Computed values

crystal; symmetry; system; method; remark; result
BaNb₅O₈; No. 83; -; PBEsol; -; "density of states N(E) averaged over approximately EF ± 0.4 eV 0.200 states/eV per atom; Voigt–Reuss–Hill shear modulus 97.04 GPa; isotropic Young's modulus in the Voigt–Reuss–Hill (VRH) scheme 248.2 GPa; c11 303.1 GPa; c12 132.8 GPa; c13 75.71 GPa"
BaCoO₂; No. 67; biaxially strained by -1.5% in the (010) plane; r2SCAN; doubtful: the run may have ended in a false, metastable or unconverged electronic or spin state; "density of states N(E) averaged over approximately EF ± 0.4 eV 0.646 states/eV per atom; largest atomic spin magnetic moment 2.305 μ_B"
Zn₉Ni₂Au; No. 123; -; r²SCAN-L; -; density of states N(E) averaged over approximately EF ± 0.4 eV 0.313 states/eV per atom
Zr₃W₃C₅; No. 8; biaxially strained by +1% in the (001) plane; LAK; -; density of states N(E) averaged over approximately EF ± 0.4 eV 0.361 states/eV per atom
CoPdPt6Ni6; Cm; -; r2SCAN; -; "density of states N(E) averaged over approximately EF ± 0.4 eV 0.841 states/eV per atom; spin polarization around the Fermi energy -52.49 %; largest atomic spin magnetic moment 2.195 μ_B"
TaMo4S6Se4; P3m1; -; vdW-DF-cx; -; density of states N(E) averaged over approximately EF ± 0.4 eV 0.500 states/eV per atom
ordered Ti₀.₇₅Zr₀.₂₅Ru; No. 12; -; HSE06; -; density of states N(E) averaged over approximately EF ± 0.4 eV 0.183 states/eV per atom
CoNi₅S₈; No. 216; uniaxial strain ε = +1.6% along [110]; r2SCAN; -; "density of states N(E) averaged over approximately EF ± 0.4 eV 0.550 states/eV per atom; total energy per atom referenced to zero strain 1.633 meV per atom; applied uniaxial stress (σ > 0 for tension) 2.336 GPa"
NbMo₃Se₇Te; No. 156; biaxially strained by -1% in the (0001) plane; r²SCAN-L; -; density of states N(E) averaged over approximately EF ± 0.4 eV 0.292 states/eV per atom
PtIrNiSi₃; No. 6; -; PBEsol; -; density of states N(E) averaged over approximately EF ± 0.4 eV 0.213 states/eV per atom
Sn₇Ge₄C; No. 156; -; MS2; -; density of states N(E) averaged over approximately EF ± 0.4 eV 0.190 states/eV per atom
TaW₃SSe₇; No. 156; uniaxial strain ε = -1.5% along [112̄0]; r²SCAN+D3(BJ); -; "density of states N(E) averaged over approximately EF ± 0.4 eV 0.198 states/eV per atom; total energy per atom referenced to zero strain 2.793 meV per atom; applied uniaxial stress (σ > 0 for tension) -2.924 GPa"
ordered Pt₃Te₀.₅Se₃.₅; No. 8; -; rVV10; -; density of states N(E) averaged over approximately EF ± 0.4 eV 0.377 states/eV per atom
TiSn₃S₄Te₄; No. 5; -; r2SCAN; -; density of states N(E) averaged over approximately EF ± 0.4 eV 0.344 states/eV per atom
Ni₆AgAuZn₄; No. 139; -; r²SCAN+rVV10; -; density of states N(E) averaged over approximately EF ± 0.4 eV 0.514 states/eV per atom
Ta₂TiSi₃C₆; No. 156; +3% (112̄0) biaxial strain, out-of-plane dimension fixed; optB88-vdW; doubtful: the average over energy may be far from the value at the Fermi level itself, and can even change the other way; density of states N(E) averaged over approximately EF ± 0.4 eV 0.314 states/eV per atom
Zr4Ni5Ag3Sn4; P-43m; on the lattice of Zr4Ag3Pd5Sn4; PBEsol; -; density of states N(E) averaged over approximately EF ± 0.4 eV 0.424 states/eV per atom
ordered Zr₀.₅Ti₀.₅N; No. 5; biaxially strained by -3% in the (010) plane; HSE06; -; density of states N(E) averaged over approximately EF ± 0.4 eV 0.302 states/eV per atom
Zr2MnCu; Immm; -; LDA; -; density of states N(E) averaged over approximately EF ± 0.4 eV 0.923 states/eV per atom
YLu₂Sc₃Pd₆; No. 71; uniaxial strain ε = -1% along [001]; HSE06; -; "density of states N(E) averaged over approximately EF ± 0.4 eV 0.499 states/eV per atom; total energy per atom referenced to zero strain 0.588 meV per atom; applied uniaxial stress (σ > 0 for tension) -0.996 GPa"
Zr4Ta2SiC4; C2/m; -; r²SCAN+SOC; -; density of states N(E) averaged over approximately EF ± 0.4 eV 0.314 states/eV per atom
Fe₂BC₃; No. 42; -; HSE12s; doubtful: it relaxed to a cell whose proportions differ from the given one's by over 8%; "density of states N(E) averaged over approximately EF ± 0.4 eV 0.157 states/eV per atom; spin polarization around the Fermi energy -14.50 %; largest atomic spin magnetic moment 3.430 μ_B"
Ti₂Co₃NiAl₁₀; No. 38; +1.6% axial strain along [010] at fixed cross-section; PBEsol; -; "density of states N(E) averaged over approximately EF ± 0.4 eV 0.474 states/eV per atom; total energy per atom referenced to zero strain 2.918 meV per atom; applied uniaxial stress (σ > 0 for tension) 4.114 GPa"
LiNbIrAl; No. 131; -; LDA; -; density of states N(E) averaged over approximately EF ± 0.4 eV 0.373 states/eV per atom
Ti₂Co₅NiAl₄; No. 139; uniaxial strain ε = +1.5% along [001]; HSE06; doubtful: the cells may differ in a second way, such as a distortion that only some of them made, so their differences needn't come from the stated change; "density of states N(E) averaged over approximately EF ± 0.4 eV 0.425 states/eV per atom; total energy per atom referenced to zero strain -0.162 meV per atom; applied uniaxial stress (σ > 0 for tension) -3.576 GPa"
ordered PtS₀.₂Se₀.₈Te; No. 156; -; r2SCAN; -; density of states N(E) averaged over approximately EF ± 0.4 eV 0.346 states/eV per atom
MnSnSe₄; No. 10; moments aligned ↑↑↓↓; HSE06; -; "density of states N(E) averaged over approximately EF ± 0.4 eV 0.173 states/eV per atom; largest atomic spin magnetic moment 3.695 μ_B"
Zr₃Au₃Zn₃Al₂Ga; No. 2; -; BEEF-vdW; -; density of states N(E) averaged over approximately EF ± 0.4 eV 0.528 states/eV per atom
Hf₄CP; No. 109; -; LDA; -; density of states N(E) averaged over approximately EF ± 0.4 eV 0.480 states/eV per atom
CaGaAl; No. 194; in the CaGaSn lattice; AM05; -; density of states N(E) averaged over approximately EF ± 0.4 eV 0.490 states/eV per atom
ZrTiVN₃; No. 164; P3̄m1-ordered, unlike-pair fraction 33%; r2SCAN; -; "density of states N(E) averaged over approximately EF ± 0.4 eV 0.534 states/eV per atom; energy relative to the ordered P3m1 structure -3.047 meV per atom"
WCrSi₄C₆; No. 156; biaxially strained by +2.4% in the (0001) plane; AM05; -; "density of states N(E) averaged over approximately EF ± 0.4 eV 0.260 states/eV per atom; spin polarization around the Fermi energy 15.58 %; largest atomic spin magnetic moment 1.632 μ_B"